DFT results

compound, space group, system, functional, result, expt.
tetragonal Zn4RhNi, "I4/mmm, tetragonal", -, r2SCAN, ρ 7.484 g/cm^3; mean nearest-neighbor separation 2.484 angstrom; a 5.894 angstrom; lattice parameter c 5.405 angstrom; ⟨d⟩ from the Zn site to its 4 NNs 2.484 angstrom, -
PtGaF6, C2/m, -, r2SCAN+rVV10, ρ 6.265 g/cm^3; mean nearest-neighbor separation 1.909 angstrom; a 5.054 angstrom; lattice parameter c 5.053 angstrom; conventional unit cell angle β 106.0 deg; ⟨d⟩ from the Ga site to its 6 NNs 1.910 angstrom, -
RbNaO, R-3m, -, r2SCAN, ρ 3.231 g/cm^3; mean nearest-neighbor separation 2.450 angstrom; a 4.024 angstrom; lattice parameter c 27.37 angstrom; ⟨d⟩ from the Na site to its 4 NNs 2.427 angstrom, -
3C-aluminum nitride, -, "ε_[001] = +1.5%, uniaxial", r2SCAN, ρ 3.253 g/cm^3; mean nearest-neighbor separation 1.894 angstrom; smallest first-neighbour distance of aluminum 1.894 angstrom; maximum first-shell Al–neighbour separation r_max 1.894 angstrom; average lateral strain -0.503 %, "unstrained AlN (point group 6mm, P63mc): density 3.26 g/cm³"
RuPt, P4/mmm, -, r2SCAN, ρ 17.13 g/cm^3; mean nearest-neighbor separation 2.716 angstrom; a 2.716 angstrom; lattice parameter c 3.892 angstrom; ⟨d⟩ from the Ru site to its 12 NNs 2.728 angstrom, -
L12 TiNi3, "Pm-3m, cubic", -, r2SCAN, ρ 8.161 g/cm^3; mean nearest-neighbor separation 2.526 angstrom; a 3.572 angstrom; ⟨d⟩ from the Ni site to its 12 NNs 2.526 angstrom, -
CaSn2Pb2S5, Imm2, -, HSE06, ρ 5.596 g/cm^3; mean nearest-neighbor separation 2.864 angstrom; a 4.136 angstrom; lattice parameter b 5.864 angstrom; lattice parameter c 20.85 angstrom; average distance from Pb to its 6 nearest neighbors 2.965 angstrom, -
trigonal Zr2TiHfN4, "P3m1, trigonal", -, r2SCAN, ρ 8.514 g/cm^3; mean nearest-neighbor separation 2.237 angstrom; a 3.118 angstrom; lattice parameter c 10.77 angstrom; ⟨d⟩ from the Hf site to its 6 NNs 2.249 angstrom, -
trigonal Pd3TeS3Se2, "P3m1, trigonal", -, r2SCAN+D3(BJ), ρ 6.818 g/cm^3; mean nearest-neighbor separation 2.480 angstrom; a 3.712 angstrom; lattice parameter c 14.30 angstrom; ⟨d⟩ from the Pd site to its 6 NNs 2.496 angstrom, -
tetragonal Ba4Mg3ZnGe4, "I-42m, tetragonal", -, r2SCAN, ρ 4.816 g/cm^3; mean nearest-neighbor separation 2.990 angstrom; a 6.559 angstrom; lattice parameter c 15.68 angstrom; average distance from Mg to its 4 nearest neighbors 2.815 angstrom; average distance from Zn to its 4 nearest neighbors 2.782 angstrom, -
monoclinic Cu2CdSiO3Se, "Cm, monoclinic", -, r2SCAN, ρ 5.873 g/cm^3; mean nearest-neighbor separation 1.899 angstrom; a 7.042 angstrom; lattice parameter b 7.081 angstrom; lattice parameter c 5.522 angstrom; conventional unit cell angle β 125.9 deg, -
hexagonal TaV2C3, "P-6m2, hexagonal", -, PBEsol, ρ 8.947 g/cm^3; mean nearest-neighbor separation 2.139 angstrom; a 2.900 angstrom; lattice parameter c 16.25 angstrom; ⟨d⟩ from the V site to its 6 NNs 2.119 angstrom, -
orthorhombic SrYAl2, "Amm2, orthorhombic", -, PBEsol, ρ 3.564 g/cm^3; mean nearest-neighbor separation 2.950 angstrom; a 4.524 angstrom; lattice parameter b 3.824 angstrom; lattice parameter c 12.42 angstrom; ⟨d⟩ from the Y site to its 6 NNs 3.109 angstrom, -
trigonal PtCu2, "P-3m1, trigonal", -, r2SCAN, ρ 13.71 g/cm^3; mean nearest-neighbor separation 2.548 angstrom; a 2.675 angstrom; lattice parameter c 6.300 angstrom; ⟨d⟩ from the Cu site to its 12 NNs 2.626 angstrom, -
NbAu5, Cmmm, -, r2SCAN, ρ 16.91 g/cm^3; mean nearest-neighbor separation 2.808 angstrom; a 4.391 angstrom; lattice parameter b 12.01 angstrom; lattice parameter c 4.016 angstrom; ⟨d⟩ from the Au site to its 12 NNs 2.931 angstrom, -
trigonal MgZn2Se2Te, "P3m1, trigonal", -, HSE06, ρ 4.640 g/cm^3; mean nearest-neighbor separation 2.534 angstrom; a 4.184 angstrom; lattice parameter c 10.40 angstrom; ⟨d⟩ from the Mg site to its 4 NNs 2.666 angstrom, -
tetragonal MoB2 (molybdenum diboride), "I41/amd, tetragonal", -, r2SCAN, ρ 7.506 g/cm^3; mean nearest-neighbor separation 1.976 angstrom; a 3.104 angstrom; lattice parameter c 10.80 angstrom; ⟨d⟩ from the Mo site to its 12 NNs 2.374 angstrom, "MoB2 (hexagonal, P6/mmm): density 7.8 g/cm³"
monoclinic RhAl3, "C2/c, monoclinic", -, r2SCAN, ρ 5.254 g/cm^3; mean nearest-neighbor separation 2.616 angstrom; a 5.401 angstrom; lattice parameter b 11.03 angstrom; lattice parameter c 4.639 angstrom; conventional unit cell angle β 122.7 deg, -
pyrite-type osmium dioxide, -, -, r2SCAN, ρ 12.56 g/cm^3; mean nearest-neighbor separation 2.004 angstrom; a 4.899 angstrom; ⟨d⟩ from the Os site to its 6 NNs 2.004 angstrom, OsO2 (phase not stated): density 11.4 g/cm³ (tetragonal)
orthorhombic Hf3TiCN3, "Pmm2, orthorhombic", -, PBEsol, ρ 11.88 g/cm^3; mean nearest-neighbor separation 2.205 angstrom; a 3.159 angstrom; lattice parameter b 4.471 angstrom; lattice parameter c 6.311 angstrom; ⟨d⟩ from the Ti site to its 6 NNs 2.216 angstrom, -
Zr3RhAl3Ge2, P-62m, -, PBEsol, ρ 6.553 g/cm^3; mean nearest-neighbor separation 2.639 angstrom; a 6.670 angstrom; lattice parameter c 3.964 angstrom; ⟨d⟩ from the Rh site to its 9 NNs 2.625 angstrom, -
cubic TaFeIrZn, "F-43m, cubic", -, r2SCAN, ρ 14.85 g/cm^3; mean nearest-neighbor separation 2.619 angstrom; a 6.047 angstrom; ⟨d⟩ from the Ta site to its 8 NNs 2.619 angstrom, -
ZnS, P6222, -, rev-vdW-DF2, ρ 4.541 g/cm^3; a 3.775 angstrom; lattice parameter c 8.664 angstrom; ⟨d⟩ from the Zn site to its 2 NNs 2.376 angstrom, ZnS (phase not stated): density 4.087 g/cm³ (298 K)
rhombohedral BiGaSe3, "R3m, rhombohedral", -, r2SCAN+D3(BJ), ρ 6.793 g/cm^3; mean nearest-neighbor separation 2.697 angstrom; a 3.902 angstrom; lattice parameter c 28.67 angstrom; ⟨d⟩ from the Ga site to its 6 NNs 2.671 angstrom, -